Calculated properties

We ran DFT-r2SCAN on Ba2In2O5 (Ima2) and found that its wavenumber shift per unit pressure of the highest-lying mode is 10.5 cm-1/GPa, its Grüneisen parameter of the highest-frequency mode is 1.68, its lowest mode Grüneisen constant from 50 cm-1 upwards is 0.53 and its B is 103 GPa. We ran r2SCAN+U on CoGa(BO₃)₂ (R3̄, No. 148) (at a temperature of 300 K) and found that its third-order anharmonic force in classically sampled thermal configurations as a percent of the harmonic force is 12, its four-phonon scattering as a percentage of all scattering of heat-carrying phonons is 2 and its coherences' conductivity κC as a percentage of total lattice thermal conductivity is 1. When Cd4Be3Si3O12S (P-43n) is calculated with DFT-r2SCAN, the average on-site IFC (Cd) is 140 N/m, the average on-site IFC (Be) is 254 N/m, the average on-site IFC (Si) is 745 N/m, the average on-site IFC (O) is 325 N/m and the average on-site IFC (S) is 136 N/m. We ran r2SCAN+U on Na₂TiCl₄ (Pbam, No. 55) and found that its maximum phonon wavenumber is 302 1/cm, its maximum ωLO(Γ) is 302 1/cm, its average phonon wavenumber is 157 1/cm, its θD (from mean phonon frequency) is 301 K, its largest phonon band gap is 0 1/cm and its zero-point vibrational energy (ZPVE) is 29.2 meV/atom.